Within TASK, a Re-on-Fe substitution (Re_Fe) (6-fold site) in iron oxide Fe3O4 [I41/amd] (1-in-12 replacement) (remark: doubtful) is found to have a density of states within about 0.4 eV of the Fermi level of 0.500 states/eV per atom, a spin polarisation near the Fermi level of -100 %, a net spin moment of the cell of 47 μB and a largest spin moment on one atom of 4.057 μB.

Within HSE06, MgHgSe2 [P1] is found to have a theoretical widest gap near the Fermi level of 1.709 eV and a theoretical gap between filled and empty levels of 1.709 eV.

Y3Rh2Sn [P4/mmm] was studied in PET-OMAD-S (machine-learned potential), where its volume equals 21.4 Å³ per atom.

The (110) surface of yttrium zirconium arsenide Y2ZrAs3 [I4/mmm] (8.4 Å thick layer) was studied in r²SCAN, where its work function equals 3.47 eV.

Within PBEsol, the aluminum tin selenide Al2SnSe [I-42d] is found to have a volume of 26.7 Å³ per atom.

Within HSE06, NbVAs2Te2 [C2/c] is found to have a theoretical band gap of 0.00 eV.

Within SCAN+rVV10, a neutral Mn-on-Al antisite defect (Mn_Al) in yttrium manganese aluminum carbide YMn2Al2C [P4/mmm] (relative to the pure elements, supercell of 24 atoms) (remark: doubtful: it includes the strain energy of another functional's geometry) is found to have a formation energy of 1.28 eV.

An Ag-on-Cu substitution (Ag_Cu) in magnesium copper oxide MgCu2O3 [Pmmn] (1-in-16 replacement) was studied in PBEsol, where its density of states within about 0.4 eV of the Fermi level equals 0.345 states/eV per atom.

Within r²SCAN, La2BiSbTe2 [P-4m2] is found to have a lattice constant a of 4.460 Å and a lattice constant c of 9.749 Å.

Within r²SCAN, the (110) surface of Hf-Ti-Ta-Pd compound HfTiTaPd [P4mm] (9.1 Å thick layer) is found to have a mean distance to the nearest neighbour of 2.699 Å, a distance between the film's outermost nuclei of 7.043 Å and a shortest distance between two atoms of 2.639 Å.

Within HSE06, a B-on-C substitution (B_C) in Ti2GaC MAX phase (1-in-8 replacement) is found to have a density of states within about 0.4 eV of the Fermi level of 0.286 states/eV per atom.

Zr2TaGe2 [P4/mbm] was studied in MS-PBEl, where its density of states within about 0.2 eV of the Fermi level equals 0.421 states/eV per atom.

Within SevenNet-l3i5 (machine-learned potential), a Ge-on-C substitution (Ge_C) (site 1 of 2) in Si6C [R3m] (1-in-8 replacement) is found to have a substitution energy of -1.35 eV.

ordered Si0.5Ge0.5O2 [I-4] was studied in PET-OMAD-S (machine-learned potential), where its volume equals 15.5 Å³ per atom.

Within PBEsol, the (010) surface of SrZn2Al5 [Immm] (14.6 Å film) is found to have a density of states within about 0.2 eV of the Fermi level of 0.358 states/eV per atom.

Within HSE06, a Nb-on-Ta substitution (Nb_Ta) (6-fold site) in Zr2Ta4C5Si [Pm] (1-in-8 replacement) is found to have a density of states within about 0.4 eV of the Fermi level of 0.239 states/eV per atom.